First-principles data

gaseous Ni(PF3)2 (name: bis(trifluorophosphine)nickel) was studied in ωB97M-V//ωB97X-D3(BJ), where its Ni(3d) character of the hole left by vertical ionisation equals 92 %, its Ni(4s) character of the hole left by vertical ionisation equals 6 % and its root-mean-square radius of the orbital emptied on vertical ionisation equals 0.8 angstrom. gaseous Ni(C2H4)(CO)2 (name: dicarbonyl(ethylene)nickel) was studied in ωB97M-V//ωB97X-D3(BJ), where its Ni(3d) character of the hole left by vertical ionisation equals 90 %, its Ni(4s) character of the hole left by vertical ionisation equals 7 % and its root-mean-square radius of the orbital emptied on vertical ionisation equals 0.8 angstrom. Within ωB97M-V//ωB97X-D3(BJ), gaseous Ni(O)H (name: hydridooxonickel) (remark: a ground state's spin is unsure) is found to have a Ni(3d) character of the hole left by vertical ionisation of 91 %, a Ni(4s) character of the hole left by vertical ionisation of 4 %, an O(2p) character of the hole left by vertical ionisation of 4 % and a root-mean-square radius of the orbital emptied on vertical ionisation of 0.8 angstrom. Within ωB97M-V//ωB97X-D3(BJ), gaseous Ni(EtCp) (name: (ethylcyclopentadienyl)nickel) is found to have a Ni(3d) character of the hole left by vertical ionisation of 67 %, a C(2p) character of the hole left by vertical ionisation of 29 %, a share of the vertical-ionization hole orbital not accounted for by the isolated atoms' occupied shells of 4 % and a root-mean-square radius of the orbital emptied on vertical ionisation of 1.4 angstrom. gaseous NiCl (name: nickel monochloride) was studied in ωB97M-V//ωB97X-D3(BJ) (remark: an electronic state is unsure; not a one-electron transition, so may not be a spectrum's first strong band), where its Ni(3d) character of the hole left by vertical ionisation equals 68 %, its Cl(3p) character of the hole left by vertical ionisation equals 31 % and its root-mean-square radius of the orbital emptied on vertical ionisation equals 1.3 angstrom. gaseous Ni(PF3) (name: (trifluorophosphine)nickel) was studied in ωB97M-V//ωB97X-D3(BJ), where its Ni(3d) character of the hole left by vertical ionisation equals 77 %, its Ni(4s) character of the hole left by vertical ionisation equals 18 % and its root-mean-square radius of the orbital emptied on vertical ionisation equals 1.1 angstrom.